{"formula": "lanthanum bismuth telluride LaBiTe", "sg": "Pnma", "xc": "r²SCAN+SOC", "orientationally averaged effective hole mass (harmonic average) [mₑ]": 0.416}
{"formula": "intermetallic Ti2Ag", "sg": "I4/mmm", "case": "Pb substitutional on Ag, 1 in every 9 substituted", "xc": "r2SCAN", "density of electronic states g(E) within roughly 0.4 eV on either side of the Fermi level [states/eV per atom]": 0.813}
{"formula": "WOF3", "sg": "Cmcm", "case": "two-dimensional (2D) nanosheet, number of layers: 2", "xc": "r²SCAN+rVV10", "density of electronic states g(E) within roughly 0.2 eV on either side of the Fermi level [states/eV per atom]": 0.745}
{"formula": "Hf2TiRu6Fe3C3", "sg": "C2/m", "xc": "r2SCAN", "ΔE_f [eV/atom]": -0.23}
{"formula": "PuPt5", "sg": "F-43m", "case": "Pd substituting for Pt (6-fold site), 1 in 20", "xc": "LDA", "remark": "not the ground state", "density of electronic states g(E) within roughly 0.4 eV on either side of the Fermi level [states/eV per atom]": 1.782, "electron spin polarization in an energy window around E_F [%]": 62.11, "net spin magnetic moment per cell [μ_B]": 15.34, "maximum local spin moment [μ_B]": 4.369}
{"formula": "Al3GaS4F4", "sg": "P3m1", "xc": "HSE06+D3", "average volume per atom [A^3/atom]": 19.6}
{"formula": "rubidium beryllium iodide RbBeI3", "sg": "C2/m", "case": "(001) face, 18.0-Å-thick slab", "xc": "HISS", "calculated smallest valence-to-conduction band gap at the same k-point [eV]": 5.383}
{"formula": "Mg3Au2Ag2", "sg": "R-3m", "case": "(0001) surface, 20.1 Å film", "xc": "LDA", "remark": "doubtful", "density of electronic states g(E) within roughly 0.2 eV on either side of the Fermi level [states/eV per atom]": 0.261}